Computed values

When a two-dimensional crystal of STe3TiW is calculated with PBEsol (remark: doubtful), the work function is 4.93 eV.
When HfS2Se2Sn [Pm] is calculated with SevenNet-0+D3(BJ) (machine-learned potential), the volume is 23.0 Å³ per atom.
We ran PBEsol on As at the O position (site 2 of 3) in orthorhombic tridymite (O2Si) [C222_1] (As doping level: 4.17%) and found that its net spin moment of the cell is 1.004 μB and its largest spin moment on one atom is 0.389 μB.
When the (001) ullmannite-type NiSbSe surface (film 9.0 angstroms in thickness) is calculated with r²SCAN, the work function is 4.63 eV.
We ran LDA on the (001) β-MoNi4 surface (film 3.5 angstroms in thickness) (remark: doubtful: it includes the strain energy of another functional's geometry) and found that its surface energy is 3.09 J/m².
When InGa2AlO6 [R3] is calculated with PBEsol, the mean electron mass is 0.24 electron masses.
We ran PBE on the (110) BeCoGeNi surface [F-43m] (film 5.8 angstroms in thickness) and found that its net moment is 0.00 μB per atom.
We ran MS2 on a two-dimensional crystal of 2H-Te2W [P6_3/mmc] (4 ML) and found that its electron affinity is 3.82 eV.